## clean (0001) surface of ruthenium in comparison with amorphous SiO2 bearing 4.1 OH per square nanometer, initial uptake of RuO4 after the inhibitor acetylacetone (enol) (100 Pa; a full layer wherever it stays), precursor at 10 Pa
transition-state theory on optB88-vdW//r2SCAN+rVV10 (no better than guessing on published processes) results
remark: r2SCAN+rVV10 missed its lab check on sticking probabilities; first steps on ideal surfaces, not a film's selectivity; one patch of a glass that a learned potential made; the limits are for a further step that takes 1 s or no time; the slab has a lower form; this approach missed its lab check on selectivity; uptake on Ru(0001) may be too high
lower limit of log10 of the uptake rate on Ru(0001) over that on SiO2 (150 °C): 10.1
lower limit of log10 of the uptake rate on Ru(0001) over that on SiO2 (250 °C): 9.0
lower limit of log10 of the uptake rate on Ru(0001) over that on SiO2 (350 °C): 8.2
upper limit of log10 of the uptake rate on Ru(0001) over that on SiO2 (150 °C): 22.2
upper limit of log10 of the uptake rate on Ru(0001) over that on SiO2 (250 °C): 21.1
upper limit of log10 of the uptake rate on Ru(0001) over that on SiO2 (350 °C): 20.3